At the HSE06 level, Ga3RhSc3Si2(10-10) surface (space group P-62m) (11.3 Å thick film) shows a density of states N(E) averaged over approximately E_F ± 0.2 eV of 0.305 states/eV per atom.

According to PBEsol, Al2C2Nb3Zr(11-20) surface (space group P3m1) (6.3 Å thick film) has a density of states N(E) averaged over approximately E_F ± 0.2 eV of 0.720 states/eV per atom.